Calculated properties

According to r²SCAN, triclinic IrP3Si3 (P1, #1) has a single-crystal elastic constant C11 of 244 GPa, a single-crystal elastic constant C12 of 96.6 GPa, a single-crystal elastic constant C13 of 94.0 GPa, a single-crystal elastic constant C22 of 248 GPa, a single-crystal elastic constant C23 of 87.6 GPa and a single-crystal elastic constant C33 of 262 GPa.
According to r²SCAN, orthorhombic ordered Hg0.5Zn0.5S (Pmn21, #31) has a single-crystal elastic constant C44 of 32.4 GPa, a single-crystal elastic constant C55 of 34.1 GPa and a single-crystal elastic constant C66 of 12.9 GPa.
According to r²SCAN+rVV10, monoclinic In2Na2S3Se (C2, #5) has a single-crystal elastic constant C11 of 43.2 GPa, a single-crystal elastic constant C12 of 28.3 GPa, a single-crystal elastic constant C13 of 22.7 GPa, a single-crystal elastic constant C22 of 62.9 GPa, a single-crystal elastic constant C23 of 28.9 GPa and a single-crystal elastic constant C33 of 58.4 GPa.
At the r²SCAN+rVV10 level, monoclinic Ba5Bi2O2 (C2/m, #12) shows a single-crystal elastic constant C11 of 56.5 GPa, a single-crystal elastic constant C12 of 7.8 GPa, a single-crystal elastic constant C13 of 14.9 GPa, a single-crystal elastic constant C22 of 63.1 GPa, a single-crystal elastic constant C23 of 30.6 GPa and a single-crystal elastic constant C33 of 47.3 GPa.
According to r²SCAN, tetragonal Nb8PdSb4Si2 (I-42m, #121) has a single-crystal elastic constant C11 of 255 GPa, a single-crystal elastic constant C12 of 111 GPa, a single-crystal elastic constant C13 of 98.0 GPa, a single-crystal elastic constant C33 of 312 GPa, a single-crystal elastic constant C44 of 71.3 GPa and a single-crystal elastic constant C66 of 82.4 GPa.
According to r²SCAN, orthorhombic Co2SiZr2 (Cmmm, #65) has a single-crystal elastic constant C11 of 153 GPa, a single-crystal elastic constant C12 of 81.4 GPa, a single-crystal elastic constant C13 of 93.0 GPa, a single-crystal elastic constant C22 of 315 GPa, a single-crystal elastic constant C23 of 60.2 GPa and a single-crystal elastic constant C33 of 189 GPa.
At the r²SCAN+rVV10 level, monoclinic AgCuS6 (C2/m, #12) shows a single-crystal elastic constant C11 of 37.5 GPa, a single-crystal elastic constant C12 of 19.3 GPa, a single-crystal elastic constant C13 of 13.2 GPa, a single-crystal elastic constant C22 of 95.1 GPa, a single-crystal elastic constant C23 of 0.4 GPa and a single-crystal elastic constant C33 of 40.9 GPa.
At the r²SCAN level, ZnGeTeO6 (P312) shows a single-crystal elastic constant C11 of 335 GPa, a single-crystal elastic constant C12 of 156 GPa, a single-crystal elastic constant C13 of 74.5 GPa, a single-crystal elastic constant C33 of 192 GPa, a single-crystal elastic constant C44 of 44.2 GPa and a single-crystal elastic constant C15 of 12.4 GPa.
According to r²SCAN+U, triclinic O9Ti5 (P1, #1) has a single-crystal elastic constant C24 of -4.2 GPa, a single-crystal elastic constant C25 of -5.0 GPa, a single-crystal elastic constant C26 of -1.6 GPa, a single-crystal elastic constant C34 of -18.2 GPa, a single-crystal elastic constant C35 of 6.1 GPa and a single-crystal elastic constant C36 of -16.5 GPa.
According to r²SCAN+U, monoclinic Ni2O8Pt3 (C2/m, #12) has a single-crystal elastic constant C46 of -10.7 GPa.
At the r²SCAN+rVV10 level, triclinic RbSSe2Sn (P-1, #2) shows a single-crystal elastic constant C44 of 9.7 GPa, a single-crystal elastic constant C55 of 19.7 GPa, a single-crystal elastic constant C66 of 9.8 GPa, a single-crystal elastic constant C14 of -1.4 GPa, a single-crystal elastic constant C15 of -1.7 GPa and a single-crystal elastic constant C16 of 2.4 GPa.
At the r²SCAN+rVV10 level, orthorhombic La3PS2 (Immm, #71) shows a single-crystal elastic constant C11 of 143 GPa, a single-crystal elastic constant C12 of 25.9 GPa, a single-crystal elastic constant C13 of 82.1 GPa, a single-crystal elastic constant C22 of 203 GPa, a single-crystal elastic constant C23 of 25.9 GPa and a single-crystal elastic constant C33 of 140 GPa.